Simulation summary

Crystal  System  Method  Remark  log10 of an upper bound on the high-pressure rate constant in s⁻¹ at 200 °C  log10 of an upper bound on the high-pressure rate constant in s⁻¹ at 300 °C  log10 of an upper bound on the high-pressure rate constant in s⁻¹ at 400 °C
the gas-phase reaction AlMeCl2(SMe2) → AlMeCl2 + Me2S  -  a collision-limit estimate on ωB97M(2)//PBE0-D3(BJ)  not checked against measurements  7.4  9.3  10.6
gas-phase reaction [Lu(OMe)3]2 → 2 Lu(OMe)3  -  a collision-limit estimate on r2SCAN-D4//PBE0-D3(BJ)  not checked against measurements  -11.9  -6.4  -2.5
gas-phase reaction Mn(CF3)(CO)5 → Mn(CF3)(CO)4 + CO  -  a collision-limit estimate on ωB97M(2)//PBE0-D3(BJ)  not checked against measurements  -0.6  2.7  5.0
gas-phase reaction AlMeCl2(OMe2) → AlMeCl2 + Me2O  -  a collision-limit estimate on PBE0-D3(BJ)  not checked against measurements  6.3  8.4  9.8
gas-phase reaction Zn(C5Me5)2 → Zn(C5Me5) + C5Me5  -  a collision-limit estimate on ωB97M(2)//PBE0-D3(BJ)  not checked against measurements  -7.3  -2.6  0.7
gas-phase reaction InMe2(SiH3) → InMe(SiH3) + Me  -  a collision-limit estimate on PBE0-D3(BJ)  not checked against measurements  -9.9  -5.0  -1.6
gas-phase reaction AlMeCl2 → AlCl2 + Me  -  a collision-limit estimate on PBE0-D3(BJ)  not checked against measurements  -19.7  -13.2  -8.6
gas-phase reaction Rh(C5Me5)(CO)2 → Rh(CO)2 + C5Me5  -  a collision-limit estimate on r2SCAN-D4//PBE0-D3(BJ)  not checked against measurements  -18.2  -11.5  -6.8
gas-phase reaction W(CO)5(NCMe) → W(CO)4(NCMe) + CO  NCMe: acetonitrile  a collision-limit estimate on r2SCAN-D4//PBE0-D3(BJ)  not checked against measurements  -2.2  1.4  3.9
gas-phase reaction AlH2Me → AlHMe + H  -  a collision-limit estimate on ωB97M(2)//PBE0-D3(BJ)  not checked against measurements  -22.8  -15.9  -11.1
gas-phase reaction InH2(SiH3) → InH2 + SiH3  -  a collision-limit estimate on ωB97M-V//PBE0-D3(BJ)  not checked against measurements  -12.4  -7.3  -3.8
gas-phase reaction [InMeCl2]2 → 2 InMeCl2  -  a collision-limit estimate on PBE0-D3(BJ)  not checked against measurements  5.1  7.6  9.4
gas-phase reaction ZnCl2(NCMe) → ZnCl2 + MeCN  NCMe: acetonitrile  a collision-limit estimate on PBE0-D3(BJ)  not checked against measurements  9.1  10.2  11.0
gas-phase reaction ZrCl3(OPh) → ZrCl3 + OPh  -  a collision-limit estimate on ωB97M-V//PBE0-D3(BJ)  not checked against measurements  -26.1  -18.2  -12.7